Simulation summary

compound, space group, case, theory, remark, result
amorphous InGa3Zn2O8 capped with amorphous HfO2, -, In atom (bonded to 5 O at 2.07 to 2.33 Å; 2.9 Å from the defect's centre; 2.2 Å into the amorphous InGa3Zn2O8 from the interface) at a Ga vacancy with added 2 H (charge -1; 2.9 Å into the amorphous InGa3Zn2O8 from the interface) in a stack, hybrid DFT (HSE06), one small model of the interface; includes a wider rearrangement of the stack, In IAO charge (ground state) 1.15 e
"fluorinated anatase TiO2(001), with 4.7 terminal F per nm²", -, "recoil ejection of O from the surface, O atom 1.90 Å below the topmost atom, with 3 O-Ti bonds to the surface, 13.44 eV recoil along the outward surface normal, 1.28 nm² cell, 0 K, single trajectory", r²SCAN molecular dynamics, -, instantaneous restoring force experienced by O at time 48.29 fs 1.20 eV/Å; instantaneous restoring force experienced by O at time 65.35 fs 0.70 eV/Å
reaction of [TiO(C2H4NO2)(OH)3(H2O)]²⁻ with C2H5NO2 in water to give [TiO(C2H4NO2)2(OH)2]²⁻ plus 2 H2O, -, "ligand, in any protonation state: glycinate", DLPNO-CCSD(T)/CBS//B3LYP-D4 plus ωB97M-V/SMD solvation with no outer waters, "not checked against measurements, and ωB97M-V/SMD's mean absolute error on binding constants is 9.3 log units", base-10 logarithm of the equilibrium constant at 25 °C 9.6
the reactant complex of the gas-phase abstraction Ti(N(CH3)2)2Cl2 + OH → Ti(CH3NCH2)(N(CH3)2)Cl2 + H2O, -, doublet, PW6B95-D3(BJ)//ωB97X-D3(BJ), not checked against measurements, ΔH(298 K) relative to separated reactants -202.4 kJ mol⁻¹
diamond cubic Si, Fd-3m, "complex formed by substitutional Zn and substitutional Zn (Zn_Si–Zn_Si), spin state with total moment 2 μB for defect charge 0 and 1 μB for defect charge -1", HISS, the spin is unsure; such values missed their lab check, emission FWHM at 0 K for electron capture in charge state 0 0.10 eV; photoluminescence linewidth at 0 K for recombination of a valence-band hole with the defect in charge state -1 0.09 eV
cubic Mo, Im-3m, "Ru-Ru pair (Ru on Mo's site), 108 atoms in the defect-free supercell", DFT (r2SCAN), "not checked against measurements; only an order of magnitude, with no vibrational entropy", "log₁₀ K_pair at 100 °C (dilute-limit equilibrium ratio of pair concentration to the product of isolated-solute concentrations, all per host atom) 2.3; log₁₀ K_pair at 400 °C (dilute-limit equilibrium ratio of pair concentration to the product of isolated-solute concentrations, all per host atom) 1.6"
TaC, Fm-3m, "Hf migration by the vacancy mechanism, on Ta's site, paired with a vacancy of Ta", RPBE on r²SCAN geometries, not checked against measurements; activation energies built on it missed their lab check, "3D migration barrier 5.34 eV; highest transition-state energy among the impurity hops, referenced to the ground-state impurity–vacancy complex 5.34 eV"
wurtzite AlN, -, "substitutional Pt on the Al site (Pt_Al), charge -2, spin 1/2, about C1 symmetry, nucleus: N with 3 Al at 1.80 to 1.85 Å and 1 Pt at 2.18 Å, 2.18 Å from the atom with the most spin", r²SCAN on HSE06 geometries, in a test radical the isotropic part was over 25% off the all-electron value, isotropic ¹⁴N hfcc 13.7 MHz; dipolar hyperfine coupling T of ¹⁴N (A∥ = A_iso + 2T) 5.44 MHz